crystal  system  theory  remark  integrated IR absorption intensity per cell, summed over both in-plane polarisations [km/mol]
Si(110) slab with H atoms on the remaining surface sites  band of the bend of SiH bonded to Ge and two Si (2 modes per cell) at the reacting site after the step SiH4(g) → SiH3* + H* (at two bonded surface atoms (bare Ge and bare Ge)), 1.3 nm² cell  PBEsol  not checked against measurements; the product may have lower forms; rough, from few k-points  550